Computed values

## ScTa2Fe9 in R-3m, no. 166
DFT (r2SCAN) results
bulk resistivity times mean free path along the axis where the product is largest: 28.1 ×10⁻¹⁶ Ω m²
current spin polarization: 21 %